Simulation summary

intermediate of the gas-phase reaction Ru(C2H5)Cp(CO)2 + Si(OH)(CH3)(OSiH3)2 → Ru(OSi(CH3)(OSiH3)2)Cp(CO)2 + C2H6, singlet, in which the incoming O or N is bound to a CO's carbon, off the path; second reactant: a molecular model of a silanol beside a methyl; surface modeled: a low-k organosilicate
functional: PBE0-D3(BJ)//ωB97X-D3(BJ)
remark: not checked against measurements
ΔH_298 with respect to the isolated reactants: 42.2 kJ mol⁻¹

rhenium-doped 2H-MoTe$_2$ (P63/mmc) at a doping level of 4.1×10²⁰ atoms/cm³ (3.12% Mo-site substitution), bulk layered crystal, periodic array of neutral dopants, at the undoped r2SCAN+rVV10 lattice, site symmetry mm2, no spin-orbit coupling
functional: LAK on r2SCAN+rVV10 geometries
remark: not checked against measurements; another form is close in energy, and other methods may prefer it; one dopant per cell can't show mixed charge states
number of mobile carriers per dopant in the bands of the host: 0.00